DFT results

With TASK, we obtain for orthorhombic LaAsS (space group Pnma) a calculated VBM–CBM gap of 0.0 eV.
With r²SCAN+rVV10, we obtain for Cs4Te3SeS2 (space group P1) a calculated VBM–CBM gap of 1.2 eV.
Calculations on tetragonal NbP$_{2}$S$_{8}$ (space group P$\bar{4}$n2) with HSE yield a calculated VBM–CBM gap of 2.5 eV.
With r²SCAN, we obtain for monoclinic Cs$_{2}$Rb$_{8}$Cr$_{11}$Te$_{16}$ (space group Cm) a calculated VBM–CBM gap of 1.0 eV.